When an O atom (neighbours Ga at 1.86 Å (which has 5 O), Ga at 1.88 Å (5 O), Zn at 1.89 Å (4 O); 2.9 Å from the defect) at an O vacancy holding one H (charge -1; as H on metal; the missing O was bonded to 1 In, 2 Ga and 1 Zn; nearest metals Zn at 1.8 Å, Ga at 2.2 Å, Ga at 2.4 Å, In at 2.5 Å and Ga at 2.9 Å) in InGaZnO4 in the amorphous state is calculated with HSE06 ΔSCF on r²SCAN geometries (remark: not checked against measurements; a learned potential made the glass; it may ionize in a larger cell; metals trap two of the electrons, and in HSE06 such forms are almost never as stable as charge +1; includes a lasting rearrangement of the glass; without the cell's charged background, about 0.2 eV higher per unit of positive charge), the core-electron binding energy shift ΔCEBE of O 1s from the O mean in the defect-free film is -0.30 eV. When an O atom (in C7H12NOZr; bonded to H and Zr; accepting an H bond from O, donating an H bond to O) of the adsorbed product of the step O-Zr(C5H5)(NMe2)2* + H2O → O-Zr(C5H5)(NMe2)(OH)* + HNMe2 (earlier: ZrCp(NMe2)3 binds at O-H and loses NMe2 as HNMe2) on (101) surface of α-cristobalite SiO2 with a single-silanol density of 4.9 nm⁻² (coverage 0.61 per nm²) is calculated with HSE06 ΔSCF on r²SCAN+rVV10 geometries (remark: not checked against measurements; the product may have lower forms), the ΔBE(O 1s) vs. gas-phase H2O (reference O bonded to 2 H) is -2.82 eV. We ran LAK ΔSCF on r²SCAN geometries on an O atom (neighbours Ga at 1.86 Å (which has 4 O), Ga at 2.06 Å (4 O), In at 2.18 Å (6 O), In at 2.33 Å (6 O); 2.35 Å from the defect) at an O vacancy (charge 0; the missing O was bonded to 1 In and 2 Ga; nearest metals Ga at 1.6 Å, In at 1.7 Å, Ga at 2.4 Å, Zn at 2.6 Å and In at 3.4 Å) in amorphous indium gallium zinc oxide with an atomic ratio of In:Ga:Zn = 3:1:1 (remark: not checked against measurements; a learned potential made the glass) and found that its core-electron binding energy shift ΔCEBE of O 1s from the O mean in the defect-free film is 0.52 eV. When an O atom (bonded to 2 Hf at 2.09 to 2.10 Å and 1 Zr at 2.21 Å; 0.3 Å from the defect's centre; 5.5 Å into the orthorhombic Hf0.5Zr0.5O2 from the interface) at an O vacancy (charge +2; 5.7 Å into the orthorhombic Hf0.5Zr0.5O2 from the interface) in a stack of orthorhombic Hf0.5Zr0.5O2(100) film on an amorphous SiO2 substrate is calculated with PBEsol ΔSCF on HSE06 geometries (remark: atoms' shifts narrowly missed their lab check; one small model of the interface; the alloy is an ordered stand-in; atoms move off their sites; the defect has rebonded away from its first site), the core-level O 1s binding-energy shift (relative to the mean line inside the orthorhombic Hf0.5Zr0.5O2 without the defect) is 0.40 eV, the initial-state part of the O 1s shift (relative to the mean line inside the orthorhombic Hf0.5Zr0.5O2 without the defect) is 0.47 eV and the final-state contribution to the O 1s core-level shift relative to the average line inside defect-free orthorhombic Hf0.5Zr0.5O2 is -0.07 eV.